DFT results

crystal & symmetry & functional & result \\
\hline
tetragonal SrMgPdGe$_{2}$ & I-4m2 & r2SCAN & DOS near E$_{F}$ (about ±0.2 eV) 0.311 states/eV per atom \\
Zr2Nb2Zn & I4/mmm & PBEsol & DOS near E$_{F}$ (about ±0.2 eV) 1.016 states/eV per atom; arithmetic mean of the Voigt and Reuss shear moduli 44.54 GPa; Young's modulus (Voigt–Reuss–Hill average) 119.8 GPa; c$_{11}$ 199.1 GPa; c$_{12}$ 99.35 GPa; c$_{13}$ 101.7 GPa \\
trigonal Sc$_{2}$Si & P-3m1 & revTPSS & DOS near E$_{F}$ (about ±0.2 eV) 1.233 states/eV per atom; avg. Fermi velocity v$_{F}$ 2.075 10⁵ m/s \\
Sc2RuCu2 & I4/mmm & r2SCAN & DOS near E$_{F}$ (about ±0.2 eV) 0.411 states/eV per atom \\